Calculated properties

Calculations on SrH2SeS in P3m1 with CAM-B3LYP (remark: doubtful: it includes the strain energy of another functional's geometry) yield a ΔE_mix vs. P-3m1 SrH2S2 and P-3m1 SrH2Se2 of 2.306 meV atom⁻¹.